Ru-site Al in the Σ5 (210)/[001] symmetric tilt GB of RuAl with the CsCl structure, solute coverage of 0.84 nm⁻² | DFT-r2SCAN (remark: not checked against measurements) | segregation energy from the same sort of site in bulk RuAl (negative if bound) at the most stable site: -1.61 eV